the gas-phase reaction Ni(CO)3(PF3) → Ni(CO)3 + PF3 was studied in a collision-limit estimate on ωB97M-V//PBE0-D3(BJ) (remark: not checked against measurements), where its log10 of the upper limit to the high-pressure-limit rate constant (s⁻¹) at 200 °C equals 7.2, its log10 of the upper limit to the high-pressure-limit rate constant (s⁻¹) at 300 °C equals 9.2 and its log10 of the upper limit to the high-pressure-limit rate constant (s⁻¹) at 400 °C equals 10.6.
Within r²SCAN-D4//ωB97X-D3(BJ), dissociative electron ionisation of an isolated TiCl₂(NH₃) molecule giving neutral TiCl(NH₃), Cl⁺ and 2 outgoing electrons (remark: not checked against measurements; a ground state's spin is unsure) is found to have a thermochemical threshold Eth(0 K) of 18.14 eV.